{"compound": "a single Cu adatom on Cu(111) with W in a quarter of its top layer", "method": "RPBE", "remark": "not checked against measurements; the added element's arrangement is assumed", "hopping diffusion barrier in the easiest direction [eV]": 0.154, "barrier for exchange with a surface atom [eV]": 0.576}
{"compound": "single adatom of W on the Ru(0001) substrate capped with one pseudomorphic Ag layer", "method": "r²SCAN+rVV10", "remark": "not checked against measurements; the adatom is metastable, as it's lower once it enters or rearranges the surface; the added element's arrangement is assumed", "hopping diffusion barrier in the easiest direction [eV]": 0.025}
{"compound": "a single Ru adatom on Mo(110) under 3% of biaxial tension", "method": "r²SCAN+rVV10", "remark": "not checked against measurements", "hopping diffusion barrier in the easiest direction [eV]": 0.696}